DFT results

## orthorhombic MnCs2O4 (space group Pnma)
r2SCAN+U results
density: 4.32 g/cm³
energy above competing phases: -48 meV/atom

## cubic NiMg3O4 (space group Pm-3m)
r2SCAN+U results
density: 4.38 g/cm³
energy above competing phases: -5 meV/atom

## monoclinic FeZnSi2O6 (space group C2/c)
r2SCAN+U+rVV10 results
density: 4.07 g/cm³
energy above competing phases: 9 meV/atom

## tetragonal SnGaCuS4 (space group I-4)
r²SCAN results
density: 4.10 g/cm³
energy above competing phases: 32 meV/atom
cohesive energy: 3.70 eV/atom

## Ca13Ir2 (space group P-1)
r²SCAN results
density: 2.61 g/cm³
energy above competing phases: 17 meV/atom
cohesive energy: 2.93 eV/atom
states at Fermi level: 0.77 per eV per atom

## rhombohedral Al2AgLa (space group R-3m)
r²SCAN results
density: 5.88 g/cm³
energy above competing phases: 17 meV/atom
cohesive energy: 3.94 eV/atom
states at Fermi level: 0.51 per eV per atom

## orthorhombic SnNiY (space group Pnma)
r²SCAN results
density: 7.27 g/cm³
energy above competing phases: -40 meV/atom
cohesive energy: 4.70 eV/atom
states at Fermi level: 0.52 per eV per atom

## hexagonal Bi2CuY6 (space group P-62m), NM calculation
r²SCAN results
density: 6.59 g/cm³
cohesive energy: 4.22 eV/atom
states at Fermi level: 1.687 per eV per atom

## tetragonal GaOsSc2 (space group P4/mmm)
r²SCAN results
density: 8.27 g/cm³
energy above competing phases: -31 meV/atom
cohesive energy: 5.40 eV/atom
states at Fermi level: 0.33 per eV per atom

## rhombohedral SnInTe (space group R-3m)
r²SCAN results
density: 5.39 g/cm³
energy above competing phases: 14 meV/atom
cohesive energy: 2.95 eV/atom

## rhombohedral Sn7NiPb24Te32 (space group R3m)
r2SCAN+rVV10 results
density: 7.66 g/cm³
energy above competing phases: 26 meV/atom
cohesive energy: 3.28 eV/atom
states at Fermi level: 0.00 per eV per atom

## cubic Cr2CaO4 (space group Fd-3m)
r2SCAN+U results
density: 4.21 g/cm³
energy above competing phases: 67 meV/atom
measured: Cr2CaO4 (phase not stated): density 4.8 g/cm³ (pycnometry)

## AgCdGaTe3 (space group Cm)
r²SCAN results
density: 5.77 g/cm³
energy above competing phases: 22 meV/atom
cohesive energy: 2.66 eV/atom

## monoclinic CdPb2TeO6 (space group C2/c)
r2SCAN+rVV10 results
density: 8.95 g/cm³
energy above competing phases: -6 meV/atom
cohesive energy: 4.05 eV/atom
measured: CdPb2TeO6 (monoclinic): density 8.932 g/cm³ (calculated from X-ray cell)

## La4InTe3 (space group I4/mmm)
r2SCAN+rVV10 results
density: 6.38 g/cm³
energy above competing phases: -11 meV/atom
cohesive energy: 4.92 eV/atom
states at Fermi level: 0.36 per eV per atom

## delafossite CrCuO2
r2SCAN+U+rVV10 results
density: 5.66 g/cm³
energy above competing phases: -59 meV/atom

## tetragonal Cu5Sm4P7 (space group I-42m)
r2SCAN+rVV10 results
density: 6.81 g/cm³
energy above competing phases: 72 meV/atom
states at Fermi level: 0.15 per eV per atom

## SnC2O4 (space group C2/c)
r2SCAN+rVV10 results
density: 3.68 g/cm³
energy above competing phases: 170 meV/atom
cohesive energy: 5.59 eV/atom

## rhombohedral MoZr4C5 (space group R-3m)
GGA-PBEsol results
density: 7.13 g/cm³
energy above competing phases: 54 meV/atom
states at Fermi level: 0.27 per eV per atom

## orthorhombic Cu6Pd6Sr (space group Immm)
r²SCAN results
density: 9.69 g/cm³
energy above competing phases: 13 meV/atom
cohesive energy: 4.06 eV/atom
states at Fermi level: 0.30 per eV per atom

## beta-Cu2BaS2
r²SCAN results
density: 5.71 g/cm³
energy above competing phases: 12 meV/atom
cohesive energy: 4.26 eV/atom

## trigonal Fe4SrBaO8 (space group P-31m)
r2SCAN+U results
density: 4.59 g/cm³
energy above competing phases: -4 meV/atom

## orthorhombic CrRb2O4 (space group Pnma)
r2SCAN+rVV10 results
density: 3.80 g/cm³
energy above competing phases: -193 meV/atom
cohesive energy: 4.59 eV/atom
measured: density 3.518 g/cm³ (298 K)

## tetragonal Ir4Ta11 (space group P42/mnm)
r²SCAN results
density: 18.00 g/cm³
energy above competing phases: 31 meV/atom
cohesive energy: 8.25 eV/atom
states at Fermi level: 0.54 per eV per atom